{"formula": "ScAlO3 (scandium aluminate)", "sg": "R3c", "case": "(11-20) slab, 7.7 Å thick", "xc": "GGA-PBE", "mean distance to the nearest neighbour [Å]": 1.894, "distance between the film's outermost nuclei [Å]": 6.721, "shortest distance between two atoms [Å]": 1.814}
{"formula": "WGeSi", "sg": "Cmmm", "case": "(100) surface, 9.2 Å film", "xc": "GGA-PBEsol", "mean distance to the nearest neighbour [Å]": 2.546, "distance between the film's outermost nuclei [Å]": 7.352, "shortest distance between two atoms [Å]": 2.484}
{"formula": "Al5P3As2 (100)", "sg": "Imm2", "case": "5.9 Å thick", "xc": "GGA-PBEsol", "mean distance to the nearest neighbour [Å]": 2.363, "distance between the film's outermost nuclei [Å]": 4.485, "shortest distance between two atoms [Å]": 2.324}
{"formula": "L10 CuNi (110)", "case": "3.4 Å thick", "xc": "LDA", "mean distance to the nearest neighbour [Å]": 2.357, "distance between the film's outermost nuclei [Å]": 1.731, "shortest distance between two atoms [Å]": 2.315}
{"formula": "Ni3Al2Sb2", "sg": "Cm", "case": "(010) surface, 9.8 Å film", "xc": "GGA-PBE", "mean distance to the nearest neighbour [Å]": 2.478, "distance between the film's outermost nuclei [Å]": 8.408, "shortest distance between two atoms [Å]": 2.389}
{"formula": "In5As2Sb3", "sg": "I-4m2", "case": "(100) surface, 4.6 Å film", "xc": "GGA-PBE", "mean distance to the nearest neighbour [Å]": 2.722, "distance between the film's outermost nuclei [Å]": 3.245, "shortest distance between two atoms [Å]": 2.621}
{"formula": "SnTaSe4", "sg": "P2/m", "case": "nanosheet, 4-layer stack", "xc": "PBE+D3(BJ)", "mean distance to the nearest neighbour [Å]": 2.614, "height between the outermost atoms [Å]": 20.96, "mean spacing of the layers [Å]": 5.932}
{"formula": "MgSiO3", "sg": "R3c", "case": "(11-20) surface, 4.8 Å film", "xc": "r²SCAN", "mean distance to the nearest neighbour [Å]": 1.770, "distance between the film's outermost nuclei [Å]": 4.102, "shortest distance between two atoms [Å]": 1.645}
{"formula": "pyrite-type palladium diselenide (010)", "case": "9.4 Å thick", "xc": "GGA-PBE", "mean distance to the nearest neighbour [Å]": 2.473, "distance between the film's outermost nuclei [Å]": 7.870, "shortest distance between two atoms [Å]": 2.398}
{"formula": "Ga5P2As2Sb (11-20)", "sg": "R3m", "case": "4.1 Å thick", "xc": "GGA-PBE", "mean distance to the nearest neighbour [Å]": 2.388, "distance between the film's outermost nuclei [Å]": 3.085, "shortest distance between two atoms [Å]": 2.315}
{"formula": "SnPdCu2 (010)", "sg": "P21/m", "case": "6.6 Å thick", "xc": "r²SCAN", "mean distance to the nearest neighbour [Å]": 2.630, "distance between the film's outermost nuclei [Å]": 4.823, "shortest distance between two atoms [Å]": 2.562}
{"formula": "HfSeTe", "sg": "P3m1", "case": "nanosheet, 2-layer stack", "xc": "PBE+D3(BJ)", "mean distance to the nearest neighbour [Å]": 2.737, "height between the outermost atoms [Å]": 9.774, "mean spacing of the layers [Å]": 6.394}
{"formula": "RuW (11-20)", "sg": "R-3m", "case": "6.9 Å thick", "xc": "GGA-PBEsol", "mean distance to the nearest neighbour [Å]": 2.603, "distance between the film's outermost nuclei [Å]": 5.209, "shortest distance between two atoms [Å]": 2.558}
{"formula": "Pb4AuRh (100)", "sg": "I422", "case": "13.9 Å thick", "xc": "GGA-PBEsol", "mean distance to the nearest neighbour [Å]": 2.838, "distance between the film's outermost nuclei [Å]": 12.67, "shortest distance between two atoms [Å]": 2.709}
{"formula": "B2 AlPt (110)", "sg": "Pm-3m", "case": "13.0 Å thick", "xc": "GGA-PBEsol", "mean distance to the nearest neighbour [Å]": 2.599, "distance between the film's outermost nuclei [Å]": 10.92, "shortest distance between two atoms [Å]": 2.522}
{"formula": "HfTi2N3", "sg": "I4/mmm", "case": "(110) surface, 6.5 Å film", "xc": "GGA-PBE", "mean distance to the nearest neighbour [Å]": 2.082, "distance between the film's outermost nuclei [Å]": 4.580, "shortest distance between two atoms [Å]": 1.996}